DFT results

[HSE06] Au4 Sn3 (I-43d, #220), Sb replacing Sn (Sb_Sn), 1 in every 12 substituted: density of states within about 0.4 eV of the Fermi level = 0.319 states/eV per atom
[optB88-vdW] HfZr2In (P4/mmm): density of states within about 0.4 eV of the Fermi level = 0.932 states/eV per atom
[r2SCAN+rVV10] La2 Pd9 Zr1 (P4/mmm, #123), neutral Zr-on-La antisite defect (Zr_La), simulation box of 24 atoms: density of states within about 0.4 eV of the Fermi level = 0.168 states/eV per atom
[PBEsol] Mn1 Pt1 Rh6 (Pmmm, #47), neutral Pt-on-Rh antisite defect (Pt_Rh) (site 2 of 3), simulation box of 32 atoms: density of states within about 0.4 eV of the Fermi level = 1.315 states/eV per atom, spin polarisation near the Fermi level = 0.14 %, net spin moment of the cell = 0.421 μB, largest spin moment on one atom = 2.778 μB
[TM] Pt4SSe6Te (Cm), neutral Pt vacancy (site 3 of 4), 24-atom cell: density of states within about 0.4 eV of the Fermi level = 0.472 states/eV per atom
[HISS] Pd7 Ru1 (Fm-3m, #225): density of states within about 0.4 eV of the Fermi level = 0.913 states/eV per atom
[HSE06] P3 S1 Zr4 (R-3m, #166): density of states within about 0.4 eV of the Fermi level = 0.353 states/eV per atom
[SOGGA] Ti3IrO (I4/mcm): density of states within about 0.4 eV of the Fermi level = 0.793 states/eV per atom
[HSE06] Sr3AuIn3Ge2 (P31m), neutral Ge vacancy, 27-atom cell: density of states within about 0.4 eV of the Fermi level = 0.220 states/eV per atom
[LDA] V8Ga2C3N3 (P-3m1), B substituting for C (site 1 of 2), 11.1% B: density of states within about 0.4 eV of the Fermi level = 0.623 states/eV per atom
[LDA] Mo3 Ta1 (Immm, #71): density of states within about 0.4 eV of the Fermi level = 0.515 states/eV per atom
[HSE06] Pd9 Y1 Zr2 (P4/mmm, #123), neutral Pd-site vacancy (V_Pd) (site 2 of 4), simulation box of 24 atoms: density of states within about 0.4 eV of the Fermi level = 0.111 states/eV per atom